First-principles data

At the r2SCAN+rVV10 level, the (100) surface plane of NaAlI4 (Pnma, #62) (outermost layer 2 I, subsurface Na) shows a tensile surface stress averaged over directions of 0.0 N/m.
According to r²SCAN, the (001) surface plane of Sc5Pd4Si6 (Immm, #71) (outermost layer Sc, subsurface 2 Pd) has a tensile surface stress averaged over directions of 2.1 N/m.
At the r²SCAN level, the (111) surface plane of KLi3GeO4 (P-1, #2) (outermost layer 2 Li, subsurface Li) shows a tensile surface stress averaged over directions of 0.5 N/m.
According to r²SCAN, the (110) surface plane of Cu2MgSiS4 (Pmn2_1, #31) (outermost layer MgS, subsurface CuS) has a tensile surface stress averaged over directions of -0.2 N/m.